Computed values

Crystal & Symmetry & Theory & Directionally averaged hole effective mass (harmonic mean) [m_0] & E$_{mix}$ (ref. ZnSiN$_2$ and MgSiN$_2$, both Pna21) [meV atom⁻¹] \\
\hline
MgZn$_3$Si$_4$N$_8$ & P1, #1 & DFT-PBE & 1.138 & -1.903 \\